DFT results

HfZr4TiN6 (P3m1), neutral N vacancy (site 6 of 6), 36-atom supercell, elemental reference states by MS0 (remark: doubtful: it includes the strain energy of another functional's geometry) -> defect formation enthalpy ΔH_f 3.29 eV